DFT results

At the r2SCAN+rVV10 level, isolated Nb atom on substrate-free 1T-PtS₂ single layer with a cross-layer S vacancy pair on nearest-neighbour top and bottom sites (transition state for permeation through the layer) shows an out-of-plane distance from the center plane of the sheet of 0.46 Å, a Bader charge of Nb of 1.67 e, a Hirshfeld spin population of Nb, N↑ − N↓ of 0.27 μ_B, a net spin moment of 1 μ_B, a nearest-neighbour Nb–Pt distance of 2.37 Å and a nearest-neighbour Nb–S distance of 2.38 Å.
According to r2SCAN+rVV10, isolated V atom on substrate-free 1T-PtS₂ single layer with a cross-layer S vacancy pair on nearest-neighbour top and bottom sites (at its adsorption site) (remark: this method missed its lab check) has an out-of-plane distance from the center plane of the sheet of 1.21 Å.
According to r2SCAN+rVV10, one Cr atom on free-standing pristine monolayer 1H-WSe2, at 6% biaxial tension (at its deepest site) has an out-of-plane distance from the center plane of the sheet of 0.00 Å, a Bader charge of Cr of 0.81 e, a Hirshfeld spin population of Cr, N↑ − N↓ of 1.50 μ_B, a net spin moment of 2 μ_B, a nearest-neighbour Cr–W distance of 2.42 Å and a nearest-neighbour Cr–Se distance of 2.53 Å.
According to r2SCAN+rVV10, Ga single atom on free-standing 1H-phase MoS₂ monolayer with one Re dopant occupying one Mo site (at its adsorption site) (remark: this method missed its lab check) has an out-of-plane distance from the center plane of the sheet of 3.39 Å.
At the r2SCAN+rVV10 level, one Ar atom on free-standing graphene with a trivacancy (physisorbed) shows a vertical distance from the central plane of the sheet of 2.99 Å, a radial distance from the surface normal through the defect centre of 0.07 Å, a Bader charge on Ar of -0.01 e, a closest Ar···C contact distance between guest and sheet of 3.38 Å, a largest sheet-atom displacement of 0.03 Å and a total magnetic moment of 1 μ_B.
At the r2SCAN+rVV10 level, one O atom on free-standing graphene with a four-atom hole (one C and its three neighbours) whose 6 rim atoms each carry one H (at the penetration transition state) shows a vertical distance from the central plane of the sheet of 0.88 Å, a Bader charge on O of -0.81 e, an O magnetic moment integrated in the PAW sphere of 0.00 μ_B, a closest O···C contact distance between guest and sheet of 1.50 Å, a largest sheet-atom displacement of 0.36 Å and a sheet distortion energy ΔE_dist of 2.18 eV.
At the r2SCAN+rVV10 level, Ti single atom on defective free-standing 1H-MoSe₂ monolayer with a seven-atom vacancy (1 Mo + its 6 Se neighbours) (at its most stable site) shows an out-of-plane distance from the center plane of the sheet of 0.08 Å and a Hirshfeld spin population of Ti, N↑ − N↓ of 0.00 μ_B.
At the r2SCAN+rVV10 level, free-standing defect-free graphene with one In adatom, at 4% biaxial tensile strain (at its adsorption site) (remark: this method missed its lab check) shows an out-of-plane distance from the center plane of the sheet of 2.39 Å.
At the r2SCAN+rVV10 level, one Zr adatom on free-standing monolayer 1H-MoS₂ with a 21.8° pentagon/heptagon tilt grain boundary (Mo-Mo bonded) (transition state for permeation through the layer) shows an out-of-plane distance from the center plane of the sheet of 0.47 Å, a Bader charge of Zr of 1.65 e, a Hirshfeld spin population of Zr, N↑ − N↓ of 0.13 μ_B, a net spin moment of 0.0 μ_B, a nearest-neighbour Zr–S distance of 2.48 Å and a nearest-neighbour Zr–Mo distance of 2.63 Å.
At the r2SCAN+rVV10 level, one H atom on free-standing monolayer h-BN with an O-substituted single B vacancy (its 3 rim atoms replaced by O) (at its landing site) shows a vertical distance from the central plane of the sheet of 2.31 Å, a Bader charge on H of 0.01 e, a H magnetic moment integrated in the PAW sphere of 0.38 μ_B, a closest H···O contact distance between guest and sheet of 2.75 Å, a largest sheet-atom displacement of 0.02 Å and a total magnetic moment of 1 μ_B.
At the r2SCAN+rVV10 level, one S atom on free-standing monolayer h-BN, six-atom hole of one ring (at its landing site) shows a vertical distance from the central plane of the sheet of 0.00 Å, a Bader charge on S of -0.24 e, a S magnetic moment integrated in the PAW sphere of 0.00 μ_B, a closest S···N contact distance between guest and sheet of 1.79 Å, a closest S···B contact distance between guest and sheet of 1.88 Å and a largest sheet-atom displacement of 0.36 Å.
At the r2SCAN+rVV10 level, one Sc atom on suspended single-layer 1H-MoTe₂ with two vertically aligned Te vacancies, one per face (transition state for permeation through the layer) shows an out-of-plane distance from the center plane of the sheet of 1.55 Å, a Bader charge of Sc of 1.43 e, a Hirshfeld spin population of Sc, N↑ − N↓ of 0.07 μ_B, a net spin moment of 1 μ_B, a nearest-neighbour Sc–Mo distance of 2.71 Å and a nearest-neighbour Sc–Te distance of 2.96 Å.
At the r2SCAN+rVV10 level, one Nb atom on free-standing monolayer 1H-MoS2 with three empty S columns about one ring (at the transition state for passing through) shows an out-of-plane distance from the center plane of the sheet of 0.00 Å, a Bader charge of Nb of 0.64 e, a Hirshfeld spin population of Nb, N↑ − N↓ of 0.08 μ_B, a net spin moment of 1 μ_B, a nearest-neighbour Nb–Mo distance of 2.28 Å and an E_def(sheet) of 1.55 eV.